First-principles data

According to r2SCAN, the (101) surface of Ni4GeSi (P21/m) (no spin) has a work function of 4.93 eV. At the r2SCAN level, the (001) face of NbO4V (Pbcn, No. 60) shows a surface energy of 1.00 J/m². According to r2SCAN, Bi2NNb3 (I4/mmm, No. 139) has a magnetic moment of 0.00 μB per atom. According to r2SCAN+U+rVV10, Mn2O5Se (P-1, No. 2) has a formation energy of -1.53 eV per atom. According to DD-RSH-CAM with spin-orbit coupling, In5P8S5 (C2) has a computed band gap of 1.31 eV. In the lab, PbSe (Fm-3m) shows a hole mass of 0.34 m_e (300 K) and an electron mass of 0.3 m_e (density-of-states). At the r2SCAN level, PbSe (Cmcm, No. 63) shows a density-of-states mass of the electrons of 0.31 mₑ, a density-of-states mass of the holes of 0.94 mₑ, a mean hole mass in r2SCAN of 0.22 mₑ, an electrons' least distance to the next band, among the states near their edge of 0.44 eV, an electron mass in the lightest direction of 0.15 mₑ and an electron mass in the heaviest direction of 0.20 mₑ. At the r2SCAN level, Lu2Se4Zn (Fd-3m, No. 227) shows a formation energy of -1.71 eV per atom. According to r2SCAN, CaO2Rb2 (Ibam, No. 72) has a magnetic moment of 0.00 μB per atom. At the r2SCAN level, In2W3N6 (P6322) shows a volume of 11.4 Å³ per atom. According to RPBE, the (001) face of Ge2NaNi2 (I4/mmm, No. 139) (remark: relaxed again to a volume 9% larger than its try's) has an adsorption energy of H by RPBE of 0.17 eV, an adsorption energy of OH by RPBE of -0.39 eV and an adsorption energy of H less that of OH by RPBE of 0.56 eV. At the HSE06 level, Cd2MgTe4Zn (P-4m2, No. 115) shows a computed least direct gap of 2.01 eV. At the HSE06 level, Ag2As2Si (I-42d, No. 122) shows a computed band gap of 0.49 eV.